triclinic C16H18Cu3N2O18P4 (P-1, No. 2)
functional: DFT-HSE06
computed monolayer energy gap: 4.05 eV

trigonal Tl6TeS2 (P31m, No. 157)
functional: DFT-HSE06
computed monolayer energy gap: 1.98 eV

monoclinic Y2BiGaS6 (P2_1/m, No. 11)
functional: DFT-HSE06
computed monolayer energy gap: 1.34 eV

monoclinic PbSe6Br2 (C2/m, No. 12)
functional: DFT-HSE06
computed monolayer energy gap: 2.10 eV

trigonal Nb3TeBr3Cl4 (P3m1, No. 156)
functional: DFT-HSE06
computed monolayer energy gap: 1.70 eV

monoclinic CuSeO3 (C2/m, No. 12)
functional: DFT-HSE06
computed monolayer energy gap: 3.47 eV

monoclinic AlSe (C2/m, No. 12)
functional: DFT-HSE06
computed monolayer energy gap: 2.77 eV

C18H10FeN6Pd (Pnnm)
functional: r2SCAN+rVV10
computed monolayer energy gap: 1.92 eV
computed minimum direct band gap of the monolayer: 1.99 eV

PtOF2 (Pca21)
functional: r2SCAN+rVV10
computed monolayer energy gap: 1.09 eV
computed SOC-included band gap Eg of the monolayer: 0.89 eV

SnSe2 (R-3m)
functional: r2SCAN+rVV10
computed monolayer energy gap: 1.10 eV
computed minimum direct band gap of the monolayer: 1.45 eV
computed SOC-included band gap Eg of the monolayer: 1.07 eV

rhombohedral PbAc2I2 (R-3m, No. 166)
functional: DFT-HSE06
computed monolayer energy gap: 0.78 eV

trigonal Nb3SI3Cl4 (P3m1, No. 156)
functional: DFT-HSE06
computed monolayer energy gap: 1.69 eV

rhombohedral Te2Se (R3m, No. 160)
functional: r2SCAN+rVV10
computed monolayer energy gap: 0.93 eV
computed minimum direct band gap of the monolayer: 1.19 eV

monoclinic PdPoBr2 (P2_1/m, No. 11)
functional: DFT-HSE06
computed monolayer energy gap: 1.59 eV

orthorhombic NaSn(HPO4)F (Pnma, No. 62)
functional: DFT-HSE06
computed monolayer energy gap: 4.90 eV

monoclinic PaSbSe4 (C2/m, No. 12)
functional: DFT-HSE06
computed monolayer energy gap: 1.74 eV

monoclinic C12H8Eu2N4O14 (C2/c, No. 15)
functional: DFT-HSE06
computed monolayer energy gap: 2.51 eV

NaSeBr4 (P-1)
functional: DFT-HSE06
computed monolayer energy gap: 1.27 eV

monoclinic FePdCl5 (C2/c, No. 15)
functional: DFT-HSE06
computed monolayer energy gap: 2.59 eV

trigonal CaZn2(BO3)2 (P-3, No. 147)
functional: DFT-HSE06
computed monolayer energy gap: 5.50 eV

C20H12FeN8Pd (P-1)
functional: DFT-HSE06
computed monolayer energy gap: 2.66 eV

RhSbBr6 (C2)
functional: DFT-HSE06
computed monolayer energy gap: 2.33 eV

Li2CeCl6 (P-31c)
functional: DFT-HSE06
computed monolayer energy gap: 3.35 eV

monoclinic EuYbI4 (P2/m, No. 10)
functional: r2SCAN+rVV10
computed monolayer energy gap: 0.71 eV
computed minimum spin-conserving direct band gap of the monolayer: 0.72 eV
computed SOC-included band gap Eg of the monolayer: 0.24 eV